DFT results

compound & space group & theory & calculated energy band gap [eV] \\
\hline
Cs$_3$BiO$_4$ & No. 62 & HSE & 3.61 \\